Calculated properties

lone Co adatom on the Cr-alloyed Mo(110) surface, with Cr in 25% of top-layer sites
functional: transition-state theory on RPBE with PBEsol's prefactor
remark: not checked against measurements; functionals disagree on its spin; the added element's arrangement is assumed; the prefactor is assumed, and may be tenfold off
exchange frequency per pathway with a surface atom at 25 °C: 2.1e-12 s⁻¹
exchange frequency per pathway with a surface atom at 100 °C: 1.4e-07 s⁻¹
exchange frequency per pathway with a surface atom at 250 °C: 0.045 s⁻¹
exchange frequency per pathway with a surface atom at 400 °C: 51 s⁻¹

InAl7N8 in Cm, Pt interstitial (Pt_{i}), alloy with ordered site occupancies
functional: r²SCAN with HSE06 band edges
remark: a lower state may be missing; such peaks were too low in GaN
peak emission energy Eem for electron capture at charge +1 (if radiative): 2.02 eV

iridium acetylacetonate Ir(acac)3 on iridium (111) precovered with boron at 23.6 atoms/nm², 1.61 nm² cell, acac: acetylacetonate
functional: optB88-vdW//rev-vdW-DF2
remark: the same calculation in rev-vdW-DF2 missed its lab check on clean surfaces; the search may have missed a lower arrangement of the layer; the clean surface was searched harder than the layer
change in adsorption energy relative to the clean surface (positive = weaker binding): 0.37 eV

titanium nitride (TiN) in Fm-3m, isolated 1.06 nm thick (100) slab, slab of 5 atomic layers, ordered F adlayer (5.6 atoms/nm²) on the top surface
functional: RPBE on rescaled r²SCAN geometries
Fermi-level DOS normalized per conductor atom: 0.495 states/(eV atom)

amorphous indium zinc oxide with an atomic In:Zn ratio of 1:3, Zn atom (bonded to 3 O and 1 H; to 4 O without the defect; 1.68 Å from the defect) at an O vacancy holding one H (charge -1; as H on metal; the missing O was bonded to 1 In and 3 Zn; nearest metals In at 1.7 Å, Zn at 1.9 Å, Zn at 2.0 Å, Zn at 2.2 Å and Zn at 3.1 Å)
functional: DFT-r2SCAN
remark: not checked against measurements; a learned potential made the glass; it may ionize in a larger cell; metals trap two of the electrons, and in HSE06 such forms are almost never as stable as charge +1; without the cell's charged background, about 0.2 eV higher per unit of positive charge; with the core hole its sign may differ
initial-state Zn 1s core-level shift (CLS) from the mean Zn binding energy in the defect-free film: 0.25 eV
change in the atom's initial-state Zn 1s binding energy on introducing the defect: -0.28 eV

wurtzite gallium nitride in P63mc, substitutional Cu impurity at the Ga site (Cu_{Ga}), neutral defect with 2 unpaired electrons
functional: DFT-HSE06
remark: its small supercell probably lowers the symmetry; rough, as its electronic state depends on the k-points
nearest-neighbor Cu–N distance: 1.95 Å
bond-stretching force constant k between Cu and its nearest N neighbor: 6.7 eV/Å²
separation of copper from its 2nd nearest neighbouring nitrogen atom: 1.98 Å
Cu–N stretching force constant for the 2nd nearest N atom: 5.3 eV/Å²
separation between copper and its 3rd closest neighbouring nitrogen atom: 2.00 Å
Cu–N stretching force constant for the 3rd nearest N atom: 3.0 eV/Å²

amorphous oxide with a metal composition of In:Ga:Zn = 1:4:1, O atom (bonded to 1 In, 1 Ga and 1 Zn; 3.89 Å from the defect) at an O vacancy (charge +2; the missing O was bonded to 1 In and 2 Ga; nearest metals Ga at 2.1 Å, In at 2.1 Å, Ga at 2.6 Å, Ga at 3.0 Å and In at 3.5 Å)
functional: HSE06 on r²SCAN geometries
remark: such values missed their lab check; a learned potential made the glass
electric quadrupole coupling constant C_Q of the O-17 nucleus: 5.08 MHz

thermal ALD of RhAl on Al/Rh-terminated RhAl(110) from [RhCl(CO)2]2, then Al(CH3)3, doses: 10 Pa for 2 s then 100 Pa for 10 s, with 5 s purges
functional: a mean-field microkinetic model on rev-vdW-DF2 (worse than guessing on published processes)
remark: this model missed its lab check; growth from the precursor alone may be false; the model has no sink for the precursor's carbon, so any that stays limits growth; saturation is unsure, as dense layers rebuild the surface; no growth of RhAl, with solid C favoured; that may be false, as this functional puts deposition too far uphill
net growth per cycle (GPC) of Al at 100 °C: 0.00 atoms/nm²
net growth per cycle (GPC) of Rh at 100 °C: 0.00 atoms/nm²

O interstitial close to the Si(001)/HfO2 interface, 0.5 Å into the amorphous HfO2 from interface 1, the upper (001) face of Si against HfO2, bonded to 1 Hf + 2 Si at charge 0, bonded to 1 Hf + 1 Si at charge -2
functional: DFT-HSE06
remark: one site in one model; one charge is only metastable; includes a wider rearrangement of the stack; its rebonding leaves an atom further out short of a bond; not converged with the cell's size; this method missed its lab check; includes rebonding
unrelaxed charge transition level (-1 → -2, initial-state geometry) with respect to the valence band top of Si: 1.43 eV
Franck-Condon shift in the final state of the -1 → -2 charge transition: 1.98 eV
mass-weighted structural difference between the equilibrium geometries in charge states -1 and -2: 28.4 amu^½ Å

calcium fluoride (CaF2) in Fm-3m, vacancy-La pair (Vac_{F}–La_{Ca}), energetically preferred configuration in each charge state
functional: DD-r²SCAN
remark: not checked against measurements
relaxation volume in charge state 0: 13.7 Å³
rate of change of formation energy with (001) in-plane biaxial tensile strain at charge 0: -116 meV/%
lowest slope of formation energy vs. tensile strain among defect orientations, uniaxial stress along [110], charge 0: -36 meV/%
rate of change of the formation energy with uniaxial-stress tensile strain along [110], q = 0, highest value over orientations: -29 meV/%

amorphous indium gallium oxide with an atomic In:Ga ratio of 1:1, O atom (neighbours Ga at 1.79 Å (which has 4 O), Ga at 1.89 Å (3 O), Ga at 2.00 Å (5 O); 2.77 Å from the defect) at an O vacancy with one H 3.0 Å away (charge +1; as H on metal; the missing O was bonded to 2 In and 2 Ga; the metals nearest to the vacant site are In at 2.2 Å, Ga at 2.4 Å, Ga at 2.4 Å, In at 2.8 Å and Ga at 3.4 Å)
functional: HSE06 on r²SCAN geometries
remark: such values missed their lab check; a learned potential made the glass
electric quadrupole coupling constant C_Q of the O-17 nucleus: 6.21 MHz
asymmetry ηQ of the quadrupole coupling tensor: 0.64

β-ZrF4(-111) slab, ligand transfer F* + Ga(NMe2)3 → NMe2* + GaF(NMe2)2, which hands NMe2 to a top Zr atom (originally bonded to 6 F), 1.80 nm² surface cell
functional: r²SCAN+rVV10
Bader charge of the reacting Zr at the TS: 2.74 e
Bader charge of the reacting F at the TS: -0.76 e
Bader charge of the reacting Ga at the TS: 1.80 e
Bader charge of the reacting N at the TS: -1.21 e